Computed values

## sodium molybdenum telluride (Na2Mo3Te4) (space group P-1), (010) surface
r2SCAN+rVV10 results
surface formation energy: 0.4 J m-2

## zinc beryllium telluride (Zn2Be3Te5) (space group Cmc2_1)
r2SCAN results
average volume per atom: 25 A^3/atom

## ordered Hf1.5Zr0.5Si (space group Fmm2)
r2SCAN results
heat of formation: -0.8 eV/atom

## strontium cerium ruthenium oxide (Sr2CeRuO6) (space group P2_1/c), (11-2) surface, on: cation
r2SCAN results
CO adsorption energy (ΔE_ads) at a cationic metal or metalloid center: -1.83 eV

## NaCu3O4 (space group Pm-3n)
r2SCAN+U+rVV10 results
calculated band gap E_g: 0.0 eV

## lithium aluminum carbide (LiAlC) (space group R-3m)
r2SCAN results
heat of formation: -0.2 eV/atom

## barium manganese oxide (Ba35MnO36) (space group P3m1)
r2SCAN0 results
calculated band gap E_g: 4.7 eV

## LiFeIr3Al (space group P-6)
r2SCAN results
heat of formation: -0.3 eV/atom

## RbScF4 (space group Cmcm)
r2SCAN results
average volume per atom: 18 A^3/atom

## CeTi14Sn4TcO40 (space group P-1)
r2SCAN results
largest atomic magnetic moment: 1.73 μB
magnetisation μ_0M: 0.00 T
energy by which FM order is favored over the best competing order: -3 meV per magnetic atom

## Ca7SnGe12O32 (space group Cm), gap: HSE06, wavelength: 589, thickness: 500
r2SCAN results
calculated Kane energy E_P of the lowest direct interband transition: 0.01 eV

## Mg2CdF6 (space group P42/mnm)
PBEsol results
modulus of rigidity: 36 GPa
elastic modulus (E): 96 GPa

## Mg3NiO4 (space group Cm)
r2SCAN+U results
theoretical density: 3.42 g/cm3
formation energy ΔE_cp relative to the most competing phases: 217 meV atom⁻¹

## scandium hafnium nitride (ScHfN2) (space group P4/nmm)
r2SCAN results
theoretical density: 9.12 g/cm3
formation energy ΔE_cp relative to the most competing phases: 18 meV atom⁻¹
cohesive energy (E_coh): 7.08 eV/atom
total density of states (TDOS) at E_F: 0.22 per eV per atom

## Au-In-Sn compound AuInSn (space group F-43m)
r2SCAN results
average volume per atom: 24 A^3/atom

## Ti-Co-Ga compound TiCoGa (space group P-62m)
r2SCAN results
theoretical density: 7.27 g/cm3
formation energy ΔE_cp relative to the most competing phases: 47 meV atom⁻¹
cohesive energy (E_coh): 4.55 eV/atom
total density of states (TDOS) at E_F: 0.51 per eV per atom

## V7(BO3)8 (space group R-3)
r2SCAN+U results
heat of formation: -2.6 eV/atom

## Mg3FePt12 (space group P4/mmm), neutral Mg vacancy
r2SCAN results
vacancy-induced change in total magnetic moment: 0.62 μB

## barium gold iodide (BaAuI) (space group Pnma)
r2SCAN+rVV10 results
average volume per atom: 35 A^3/atom

## ordered W0.5Mo0.5O3 (space group P2_1), (102) surface
r2SCAN+U results
surface formation energy: 0.4 J m-2

## BaLa2GeS2 (space group P-3m1)
r2SCAN+rVV10 results
average volume per atom: 30 A^3/atom

## In2(CN2)3 (space group P321)
r2SCAN+rVV10 results
average volume per atom: 14 A^3/atom

## CuH2S4 (space group C2/m), (001) surface
r2SCAN+rVV10 results
surface formation energy: 0.2 J m-2

## thallium scandium oxide (Tl7Sc9O24) (space group P-1)
r2SCAN results
theoretical density: 6.98 g/cm3
formation energy ΔE_cp relative to the most competing phases: 48 meV atom⁻¹
cohesive energy (E_coh): 5.42 eV/atom